Simulation summary

Formula	Space group	System	experiment	Method	Remark	Result
cubic AgPd3	Pm-3m	-	-	DFT-PBEsol	-	D_calc 11.84 g/cm³; average nearest-neighbor distance ⟨d_NN⟩ 2.767 Å; lattice constant a 3.913 Å; mean separation ⟨d⟩ between silver and its 12 closest neighbors 2.767 Å; mean separation ⟨d⟩ between palladium and its 12 closest neighbors 2.767 Å
trigonal ScAlN2	P3m1	-	-	DFT-PBE	doubtful	electron effective mass 0.30 m_e
tetragonal ZrS (zirconium monosulfide)	P4/nmm	-	-	DFT-PBEsol	-	bulk modulus B 139 GPa
K	Im-3m	at 3 GPa	K (Im-3m) at ambient pressure: a = 5.23 Å, density = 0.862 g/cm³ (at STP)	DFT-PBEsol	-	lattice constant a 4.582 Å; D_calc 1.349 g/cm³; average nearest-neighbor distance ⟨d_NN⟩ 3.968 Å; shortest K–neighbor distance in the first coordination shell 3.968 Å; maximum distance from K to its first-shell neighbors 3.968 Å; ΔV/V_0 -32.24 %